* InGaSeTe in R3m: PET-MAD-S 1.6+D3(BJ) (machine-learned potential) ΔE_f -0.5 eV atom⁻¹
* ordered NaGa0.5Al0.5O2 in C2/m, no. 12, point defect Ga_Al[0], periodic cell with 32 atoms: PBE0@PBE computed widest band gap in the vicinity of the Fermi level 6.195 eV, computed occupied-unoccupied gap 6.195 eV
* GaAlO3(0001) surface in R-3, no. 148, thickness t = 13.3 Å: GGA-PBE ionization energy 6.6 eV
* SrAl4 in I4/mmm, no. 139, point defect N_i[0], 25-atom host supercell, Sr-rich regime: r²SCAN (remark: doubtful) energy of formation -1.1 eV
* In4AlP5 in Imm2, (100) surface, 4.1 Å film: GGA-PBE conduction band minimum below the vacuum level 3.6 eV
* YPtGa3 in I-4m2, no. 119, point defect Zn_Ga (5-fold site), sublattice concentration 1/15: PET-MAD-S 1.6 (machine-learned potential) ΔE_sub 0.2 eV
* ordered Sc0.75In0.25N in C2/m, no. 12: GGA-PBEsol volume per atom 12 Å³ per atom
* TiNbMo2(010) surface in Imm2, no. 44, thickness t = 8.8 Å: DFT-LDA (remark: doubtful: it includes the strain energy of another functional's geometry) surface energy γ 2.8 J m⁻²
* ordered W0.25Mo0.75Te2 in P-6m2, no. 187, point defect Sb_Te (site 4 of 4), x_Sb = 4.17%: rVV10 cell length a 3.604 Å, c 28.24 Å, average distance from the impurity site to the 3 nearest atoms 2.780 Å, change in cell volume per atom -0.487 %
* SrHfO3 in Imma, no. 74, point defect Ba_Sr, sublattice concentration 1/6: HSE06@PBE computed widest band gap in the vicinity of the Fermi level 5.743 eV, computed occupied-unoccupied gap 5.743 eV; vs experiment: undoped SrHfO3 (cubic perovskite, Pm-3m): band gap 6.1 eV
* InGaO3 in R-3: GGA-PBE cell length a 5.298 Å, c 14.30 Å
* ordered Be4CuMg0.5Cd0.5 in P-4m2, no. 115, point defect Ni_Cu, sublattice concentration 1/8: r²SCAN (remark: doubtful: it includes the strain energy of another functional's geometry) ΔE_sub -1.0 eV
* ordered Mg0.4Zn0.6S in Cm, no. 8, point defect Zn_Mg[0] (site 1 of 2), periodic cell with 30 atoms: HSE06@PBE computed widest band gap in the vicinity of the Fermi level 3.347 eV, computed occupied-unoccupied gap 3.347 eV
* ordered Mg0.6Zn0.4O(110) surface in I4/mmm, no. 139, thickness t = 6.4 Å: r²SCAN+D3(BJ)-ATM surface energy γ 1.2 J m⁻²
* WGeSi in I4mm, no. 107, point defect Ta_W, x_Ta = 20%: GGA-PBEsol N(E) within ~0.4 eV of E_F 0.249 states/eV per atom
* BaCd2CTe in P3m1, no. 156, point defect I_Te, sublattice concentration 1/6: PBE+D3(BJ) (remark: doubtful) net spin magnetic moment per cell 0.468 μ_B, maximum site-projected spin moment 0.019 μ_B